Calculated properties

With rev-vdW-DF2, we obtain for As replacing Si (As_Si) (5-fold site) in Cu1 La2 Pt4 Si3 [C222] (on 1 of 9 sublattice sites) an electronic DOS in a window of about ±0.4 eV centered on the Fermi energy of 0.491 states/eV per atom.

Calculations on a neutral Ti vacancy (site 1 of 4) in Ti9VSi6 [P312] (32-atom cell) with PBEsol yield an electronic DOS in a window of about ±0.4 eV centered on the Fermi energy of 0.735 states/eV per atom, a spin polarisation near the Fermi level of -0.38 %, a total magnetic moment per cell of 0.316 μB and a maximum local spin moment of 0.136 μB.